Simulation summary

* C15H13Br2CoN5S (P-1, #2): r2SCAN+rVV10 mean Bader atomic volume of cobalt 12.5 Å3, mean Bader atomic volume of carbon 10.8 Å3, mean Bader atomic volume of nitrogen 13.1 Å3, mean Bader atomic volume of hydrogen 6.5 Å3, mean Bader atomic volume of sulfur 28.6 Å3, mean Bader atomic volume of bromine 39.6 Å3
* CaHg2TeO6 (R-3, #148): r²SCAN mean Bader atomic volume of calcium 11.3 Å3, mean Bader atomic volume of mercury 18.8 Å3, mean Bader atomic volume of tellurium 8.4 Å3, mean Bader atomic volume of oxygen 12.8 Å3
* Hf2AuSi2 (P4/mbm): r²SCAN mean Bader atomic volume of hafnium 14.0 Å3, mean Bader atomic volume of gold 22.5 Å3, mean Bader atomic volume of silicon 16.9 Å3
* K2TlLaCl6 (P21/c, #14): r2SCAN+rVV10 mean Bader atomic volume of potassium 22.0 Å3, mean Bader atomic volume of thallium 32.2 Å3, mean Bader atomic volume of lanthanum 20.6 Å3, mean Bader atomic volume of chlorine 36.6 Å3